DFT results

Crystal  Space group  Case  Method  Remark  Result
Ta4N3  I4/mmm  Re_{i}, vacancy-ordered rock-salt structure  r²SCAN  -  Re Bader charge -0.67 e; Re site moment, m(Re) 0 Bohr magnetons; V_rel 19.0 Å^3; closest Re-N contact 2.33 Å; closest Re-Ta contact 2.38 Å
MoP  P-6m2  interstitial Re  r²SCAN  -  Re Bader charge -0.34 e; Re site moment, m(Re) 0 Bohr magnetons; V_rel 24.9 Å^3; closest Re-P contact 2.18 Å; closest Re-Mo contact 2.47 Å
Nb4N3  I4/mmm  Re diffusion via vacancies, on Nb's site, paired with a vacancy of Nb  r²SCAN  -  Bader charge on Re at the saddle point 0.50 e; Re magnetic moment at the saddle point 0.4 Bohr magnetons; relaxation volume at the saddle point -3.1 Å^3; closest Re-N contact in the saddle-point configuration 2.02 Å; closest Re-Nb contact in the saddle-point configuration 2.55 Å
rhenium interstitial in amorphous Ta75Si25  -  relaxed from the largest voids, mean over sites  r²SCAN  a learned potential made the glass  net atomic charge of Re from Bader analysis, saddle point of the easiest hop -1.31 e; volume of the Bader basin of Re at the easiest hop's saddle 20.4 Å^3; magnetic moment of Re at the easiest hop's saddle 0 Bohr magnetons; d_NN(Re) at the saddle point of the lowest-barrier hop 2.46 Å
W  Pm-3n  Re on W's site, the lowest of the inequivalent sites  r²SCAN  -  Re Bader charge -0.97 e; Re site moment, m(Re) 0 Bohr magnetons; V_rel -1.5 Å^3; closest Re-W contact 2.81 Å